DFT results

## rhombohedral CaBi2Se4 (R-3m, no. 166)
r2SCAN+rVV10 results
lattice contribution to the thermal conductivity at 300 K, maximized over direction (Boltzmann equation, r2SCAN functional): 3.16 W m⁻¹ K⁻¹

## Zn3Ta2O8 (C2/c), temperature: 300, grain: 1
DFT-r2SCAN results
lattice contribution to the thermal conductivity at 300 K, maximized over direction (Boltzmann equation, r2SCAN functional): 6.41 W m⁻¹ K⁻¹
mean κ_lat at 300 K with no phonon–isotope scattering (r2SCAN phonon BTE): 5.61 W m⁻¹ K⁻¹
fractional four-phonon contribution to the inverse lifetime of heat-carrying phonons at 300 K from Boltzmann transport theory at the r2SCAN level: 7.2 %
mean free path above which phonons carry half of the heat at 300 K (Boltzmann transport, r²SCAN): 96.9 nm
BTE-calculated LTC along the a axis at 300 K using r2SCAN: 6.28 W m⁻¹ K⁻¹
component of the lattice thermal conductivity tensor along b at 300 K (DFT-r2SCAN, BTE): 5.35 W m⁻¹ K⁻¹

## Kurrol's salt (NaPO3) (P21/c)
DFT-r2SCAN results
lattice contribution to the thermal conductivity at 300 K, maximized over direction (Boltzmann equation, r2SCAN functional): 1.69 W m⁻¹ K⁻¹

## trigonal Pb2EuI6 (P-31m, no. 162), temperature: 300
r2SCAN+rVV10 results
remark: without scattering by spins
lattice contribution to the thermal conductivity at 300 K, maximized over direction (Boltzmann equation, r2SCAN functional): 0.84 W m⁻¹ K⁻¹
mean κ_lat at 300 K with no phonon–isotope scattering (r2SCAN phonon BTE): 0.68 W m⁻¹ K⁻¹
BTE-calculated LTC along the a axis at 300 K using r2SCAN: 0.84 W m⁻¹ K⁻¹
component of the lattice thermal conductivity tensor along b at 300 K (DFT-r2SCAN, BTE): 0.84 W m⁻¹ K⁻¹
κ_L along c at 300 K (r2SCAN-BTE): 0.36 W m⁻¹ K⁻¹

## tetragonal CuMg2AlS4 (I-42m, no. 121)
DFT-r2SCAN results
lattice contribution to the thermal conductivity at 300 K, maximized over direction (Boltzmann equation, r2SCAN functional): 6.19 W m⁻¹ K⁻¹

## chalcopyrite copper gallium disulfide (I-42d, no. 122)
DFT-r2SCAN results
lattice contribution to the thermal conductivity at 300 K, maximized over direction (Boltzmann equation, r2SCAN functional): 12.01 W m⁻¹ K⁻¹

## ScAl3N4 (Cm)
DFT-r2SCAN results
lattice contribution to the thermal conductivity at 300 K, maximized over direction (Boltzmann equation, r2SCAN functional): 107.45 W m⁻¹ K⁻¹

## orthorhombic Ca3SnF2 (Pnma, no. 62), temperature: 300
DFT-r2SCAN results
lattice contribution to the thermal conductivity at 300 K, maximized over direction (Boltzmann equation, r2SCAN functional): 3.16 W m⁻¹ K⁻¹
mean κ_lat at 300 K with no phonon–isotope scattering (r2SCAN phonon BTE): 2.04 W m⁻¹ K⁻¹
fractional four-phonon contribution to the inverse lifetime of heat-carrying phonons at 300 K from Boltzmann transport theory at the r2SCAN level: 13.7 %
mean free path above which phonons carry half of the heat at 300 K (Boltzmann transport, r²SCAN): 7.8 nm
BTE-calculated LTC along the a axis at 300 K using r2SCAN: 1.66 W m⁻¹ K⁻¹
component of the lattice thermal conductivity tensor along b at 300 K (DFT-r2SCAN, BTE): 1.22 W m⁻¹ K⁻¹

## BeCdGe2P4 (I-4)
r2SCAN+rVV10 results
lattice contribution to the thermal conductivity at 300 K, maximized over direction (Boltzmann equation, r2SCAN functional): 21.68 W m⁻¹ K⁻¹

## ZnInAsSe (Pmn21), temperature: 300
DFT-r2SCAN results
lattice contribution to the thermal conductivity at 300 K, maximized over direction (Boltzmann equation, r2SCAN functional): 10.32 W m⁻¹ K⁻¹
mean κ_lat at 300 K with no phonon–isotope scattering (r2SCAN phonon BTE): 10.01 W m⁻¹ K⁻¹
fractional four-phonon contribution to the inverse lifetime of heat-carrying phonons at 300 K from Boltzmann transport theory at the r2SCAN level: 12.4 %
mean free path above which phonons carry half of the heat at 300 K (Boltzmann transport, r²SCAN): 154.6 nm
BTE-calculated LTC along the a axis at 300 K using r2SCAN: 10.04 W m⁻¹ K⁻¹
component of the lattice thermal conductivity tensor along b at 300 K (DFT-r2SCAN, BTE): 10.32 W m⁻¹ K⁻¹

## Cu2InAlSe4 (I-4)
DFT-r2SCAN results
lattice contribution to the thermal conductivity at 300 K, maximized over direction (Boltzmann equation, r2SCAN functional): 5.23 W m⁻¹ K⁻¹

## tetragonal Al2SbP (I-42d, no. 122)
DFT-r2SCAN results
lattice contribution to the thermal conductivity at 300 K, maximized over direction (Boltzmann equation, r2SCAN functional): 32.07 W m⁻¹ K⁻¹